First-principles data

compound & space group & system & theory & E_vac − EF [eV] \\
\hline
Sr4Au2N & I4/mmm & (100) surface, 7.6 Å film & r2SCAN+SOC & 2.53 \\